First-principles data

## HF-dosed α-quartz SiO2(0001) (9.7 geminal silanols nm⁻², 2.8 HF nm⁻²), one impact of a neutral 25 eV Ar atom, θ = 0°, aim point 0.1 Å from the topmost Si atom, impact parameters 1.57 Å to H at 1.6 Å above the top and 1.78 Å to O at 1.6 Å above the top, T = 0 K
r²SCAN molecular dynamics results
remark: the total energy wasn't well conserved; one trajectory, not a mean
final KE of the retained atoms (t = 578 fs): 3.29 eV
potential energy change at the end of the simulation (578 fs): 4.73 eV
accumulated damping loss E_damp to the surrounding solid at the last time step (t = 578 fs): 17.39 eV

## m-hafnium(IV) oxide, N dopant on an O site next to a N dopant on an O site, O sites with 3 Hf ligands, mean bond length 2.08 Å, and 3 Hf ligands, mean bond length 2.08 Å, net spin moment 0 μB when the charge is 0 and 1 μB when it is -1, metastable geometry at charge -1
DFT (r2SCAN) results
remark: it has rearranged away from the named sites; one charge is never the lowest (negative U); from an extrapolated curve; such values missed their lab check
reorganisation energy λ for q = -1, starting at the q = 0 equilibrium geometry: 0.96 eV
Huang–Rhys factor on the q = -1 potential energy surface, starting from the q = 0 structure: 33

## 4H-carborundum, Ti dopant on a Si site next to the C self-interstitial, 4H polytype, charge +1, spin 1/2, on the quasi-cubic site of Si, about Cs symmetry, nucleus: Si with 4 C at 1.86 to 1.93 Å, 4.54 Å from the atom with the most spin
r²SCAN on HSE06 geometries results
remark: this charge is never the stable one; the isotropic part lacks core polarization
²⁹Si isotropic hyperfine coupling constant: -36.1 MHz
²⁹Si dipolar hyperfine coupling T (A∥ = a_iso + 2T): -3.84 MHz